First-principles data

r²SCAN predicts that InTi<sub>2</sub>HfB [P4/mmm] has a cell volume per atom of 17.2 Å³ per atom.
GGA-PBEsol gives Sn<sub>2</sub>AgSc [P4/mmm] an in-plane ρ<sub>0</sub> × λ (⊥ c) of 13.85 10⁻¹⁶ Ω m², a c-axis resistivity–mean free path product of 9.931 10⁻¹⁶ Ω m², a ν<sub>VRH</sub> of 0.369, an isotropic aggregate V<sub>P</sub> of 3.795 km s⁻¹, a polycrystalline transverse sound velocity of 1.727 km s⁻¹ and a θ<sub>D</sub>^el of 210.5 K.
GGA-PBEsol predicts that Pt<sub>2</sub>Ti<sub>3</sub>Si [P4/mmm] has a bulk elastic modulus of 194 GPa.
r2SCAN+D3(BJ) predicts that H<sub>3</sub>SBr [R3m] (+3% axial strain along [1-100] at fixed cross-section) (remark: doubtful: it relaxed to a cell whose proportions differ from the given one's by over 8%) has a lowest zone-center optical phonon frequency (negative if imaginary) of 93.02 cm⁻¹.
GGA-PBEsol gives Pd4PtAg4 [I4/mmm] (+1% uniaxial strain along [001]) a computed E<sub>g</sub> of 0.00 eV.
SevenNet-0 (machine-learned potential) gives Pd<sub>2</sub>HfP<sub>2</sub> [P-3m1] (remark: without LO-TO splitting) a highest-frequency Γ mode without LO–TO splitting of 287 cm⁻¹.
MACE-MPA-0 (machine-learned potential) predicts that GaInYLa [P4mm] has a lowest zone-center optical phonon frequency (negative if imaginary) of 76.04 cm⁻¹.
GGA-PBEsol gives CuPF6 [Fm-3m] a shear modulus (VRH average) of 4.54 GPa, a VRH-averaged elastic modulus E of 13.19 GPa, a C11 of 52.07 GPa, a C12 of 41.87 GPa and a C44 of 4.21 GPa.
PET-OMat-S (machine-learned potential) predicts that B<sub>2</sub>CTe [I-42d] has a C44 of 148.9 GPa, a ν<sub>VRH</sub> of 0.191, an isotropic aggregate V<sub>P</sub> of 7.591 km s⁻¹, a polycrystalline transverse sound velocity of 4.690 km s⁻¹ and a θ<sub>D</sub>^el of 680.6 K.
GGA-PBEsol gives Ga<sub>5</sub>AlRu<sub>2</sub>Mn<sub>4</sub> [I4mm] (remark: not the ground state; doubtful: it relaxed to a cell whose proportions differ from the given one's by over 8%) a bulk elastic modulus of 171 GPa.
HSE predicts that Co3Ga [I4/mmm] has a total magnetic moment per atom of 1.36 μB per atom.
MVS gives BiLaCaTe [R3m] an electron band mass of 0.32 m_0.